DFT results

* N2 adsorbed on bare Ge(100), with buckled dimers (p(2×2)), coverage 0.78 per nm², intact: r2SCAN+rVV10 smallest interatomic distance between non-bonded adsorbate N and surface Ge atoms 2.98 Å, largest Δd(N-N) on adsorption 0.001 Å